Calculations on hydrogen transfer to the surface (Ti(CH3)Cl3* → Ti(CH2)Cl3* + H*) on Si-terminated C54-TiSi2(111) with an initial I adatom density of 5.9 nm⁻² (1.36 nm² cell) with r2SCAN+rVV10//rev-vdW-DF2 (remark: the same calculation in rev-vdW-DF2 missed its lab check on clean surfaces' barriers; the layer has a lower arrangement that the search missed; the surface itself rearranges; it binds differently on the clean surface) yield a TS energy shift, covered minus clean surface, gas-referenced of 1.59 eV.

With rev-vdW-DF2, we obtain for Al(CH3)2Cl* → Al(CH3)Cl* + CH3* on the Al/Sc-terminated Al3Sc(111) surface with 16.4 preadsorbed Al atoms/nm² (1.16 nm² cell) (remark: this method missed its lab check on clean surfaces' barriers; the saddle has no imaginary mode on a rigid slab; the surface itself rearranges; it binds differently on the clean surface) a TS energy shift, covered minus clean surface, gas-referenced of -0.23 eV.

With rev-vdW-DF2, we obtain for the reaction AlH3(N(CH3)3)* → AlH2(N(CH3)3)* + H* on Ru(0001) precovered with 2.5 acac per nm² (1.59 nm² cell, acac: acetylacetonate) (remark: this method missed its lab check on clean surfaces' barriers; the clean surface's cell may differ in width) a TS energy shift, covered minus clean surface, gas-referenced of 1.12 eV.

Calculations on the reaction SiH4* → SiH3* + H* on Mo(321) precovered with 6.3 I per nm² (1.11 nm² cell) with r2SCAN+rVV10//rev-vdW-DF2 (remark: the same calculation in rev-vdW-DF2 missed its lab check on clean surfaces' barriers; the clean surface's value is doubtful) yield a TS energy shift, covered minus clean surface, gas-referenced of 1.30 eV.

Calculations on Ni(CH2CHCH2)2* → Ni(CH2CHCH2)* + CH2CHCH2* on Cl-precovered, Si-terminated NiSi2(111) (7.8 Cl/nm²) (1.15 nm² cell) with RPBE//rev-vdW-DF2 (remark: the surface itself rearranges; the layer rearranges into a higher form than its reference, and a lower one may exist; it binds differently on the clean surface) yield a TS energy shift, covered minus clean surface, gas-referenced of 3.66 eV.

With r2SCAN+rVV10//rev-vdW-DF2, we obtain for CH3CH(CH2)CH3(ads) → CH3C(CH2)CH3(ads) + H(ads) on θ-CuAl2(001) (Al termination, N precoverage 8.2 nm⁻²) (1.46 nm² cell) (remark: the same calculation in rev-vdW-DF2 missed its lab check on clean surfaces' barriers; the layer has a lower arrangement that the search missed; the surface itself rearranges; the layer rearranges into a higher form than its reference, and a lower one may exist; the search may have missed a lower arrangement of the layer; may include a further rebuilding of the surface) a TS energy shift, covered minus clean surface, gas-referenced of -0.34 eV.

Calculations on the Langmuir–Hinshelwood step Si3H8* + Cl* → SiH3SiH2SiH2* + HCl* on Cl-precovered (8.9 Cl per nm²), Si-terminated Mo3Si(110) (1.35 nm² cell) with rev-vdW-DF2 (remark: this method missed its lab check on clean surfaces' barriers; the barrier may be too high, as the path starts above the reactants' lowest state; the layer rearranges into a higher form than its reference, and a lower one may exist; it binds differently on the clean surface) yield a TS energy shift, covered minus clean surface, gas-referenced of 5.12 eV.

With r2SCAN+rVV10//rev-vdW-DF2, we obtain for the reaction Ir(acac)3* → Ir(acac)2* + acac* on Ir(211) predosed with 5.5 NH per nm² (1.82 nm² cell, acac: acetylacetonate) (remark: the same calculation in rev-vdW-DF2 missed its lab check on clean surfaces' barriers; the layer rearranges into a higher form than its reference, and a lower one may exist; the search may have missed a lower arrangement of the layer; DFT didn't follow the whole path; the clean surface's value is doubtful; it binds differently on the clean surface) a TS energy shift, covered minus clean surface, gas-referenced of 2.89 eV.

With RPBE//rev-vdW-DF2, we obtain for the dissociation of adsorbed AlCl3 into adsorbed AlCl2 and Cl on Al/Rh-terminated RhAl(110) with 11.9 preadsorbed F atoms per nm² (1.01 nm² cell) (remark: the surface itself rearranges; counts from the reactant's rearranged layer; may include a further rebuilding of the surface; it binds differently on the clean surface) a TS energy shift, covered minus clean surface, gas-referenced of 1.10 eV.

With optB88-vdW//rev-vdW-DF2, we obtain for the cleavage of SiH2I2* into SiHI2* and H* on the (100) face of Co/Si-terminated CoSi predosed with 3.2 Me-amd per square nanometre (1.56 nm² cell, Me-amd: N,N'-dimethylacetamidinate) (remark: the same calculation in rev-vdW-DF2 missed its lab check on clean surfaces' barriers; the layer has a lower arrangement that the search missed; the barrier may be too low, as DFT didn't follow the whole path; it binds differently on the clean surface; the clean surface's cell may differ in width; the clean surface's value is doubtful) a TS energy shift, covered minus clean surface, gas-referenced of 1.86 eV.

Calculations on the dissociation of adsorbed IrF6 into adsorbed IrF5 and F on Al/Ir-terminated IrAl(110) with 7.8 preadsorbed H atoms per nm² (1.02 nm² cell) with optB88-vdW//rev-vdW-DF2 (remark: the same calculation in rev-vdW-DF2 missed its lab check on clean surfaces' barriers; the layer rearranges into a higher form than its reference, and a lower one may exist; the clean surface's value is doubtful) yield a TS energy shift, covered minus clean surface, gas-referenced of -0.02 eV.

With optB88-vdW//rev-vdW-DF2, we obtain for the reaction Rh(acac)(cod)* + O* → Rh(cyclo[CCH2CH2CHCHCH2CH2CH])(acac)* + OH* on Rh(211) precovered with 7.9 O per nm² (1.78 nm² cell, acac: acetylacetonate, cod: 1,5-cyclooctadiene) (remark: the same calculation in rev-vdW-DF2 missed its lab check on clean surfaces' barriers; the barrier may be too high, as the path starts above the reactants' lowest state; the layer rearranges into a higher form than its reference, and a lower one may exist; the clean surface was searched harder than the layer; it binds differently on the clean surface; the clean surface's cell may differ in width) a TS energy shift, covered minus clean surface, gas-referenced of 3.35 eV.

Calculations on the reaction Al(C2H5)3* → Al(C2H5)2* + C2H5* on Al-terminated γ-TiAl(110) precovered with 8.8 Cl per nm² (1.37 nm² cell) with r2SCAN+rVV10//rev-vdW-DF2 (remark: the same calculation in rev-vdW-DF2 missed its lab check on clean surfaces' barriers; the surface itself rearranges; counts from the reactant's rearranged layer; the top may be too high, as its layer is in a higher form than the reactant's; the search may have missed a lower arrangement of the layer; may include a further rebuilding of the surface; the layer is metastable; the slab's lower magnetic state isn't used; it binds differently on the clean surface) yield a TS energy shift, covered minus clean surface, gas-referenced of 1.02 eV.

Calculations on the reaction Si3H8* → SiH3SiH2SiH2* + H* on Si-terminated tetragonal MoSi2(112) precovered with 6.5 Br per nm² (1.24 nm² cell) with r2SCAN+rVV10//rev-vdW-DF2 (remark: the same calculation in rev-vdW-DF2 missed its lab check on clean surfaces' barriers; the layer has a lower arrangement that the search missed; the surface itself rearranges; the layer rearranges into a higher form than its reference, and a lower one may exist; it binds differently on the clean surface) yield a TS energy shift, covered minus clean surface, gas-referenced of 0.82 eV.

Calculations on the reaction Ni(dmap)2* → Ni(CH3N(CH3)CH2C(CH3)O)(dmap)* + H* on Al/Ni-terminated NiAl(110) precovered with 12.2 Al per nm² (1.64 nm² cell, dmap: 1-dimethylamino-2-propoxide) with optB88-vdW//rev-vdW-DF2 (remark: the same calculation in rev-vdW-DF2 missed its lab check on clean surfaces' barriers; the clean surface was searched harder than the layer; only an estimate, as no saddle converged; further bonds break past the saddle) yield a TS energy shift, covered minus clean surface, gas-referenced of -0.17 eV.

Calculations on the reaction SiH3N(CH3)2* → N(CH3)2* + SiH3* on Si-terminated PtSi(011) (axes b < a < c) precovered with 3.8 N(CH3)2 per nm² (1.58 nm² cell) with RPBE//rev-vdW-DF2 (remark: it binds differently on the clean surface) yield a TS energy shift, covered minus clean surface, gas-referenced of 1.83 eV.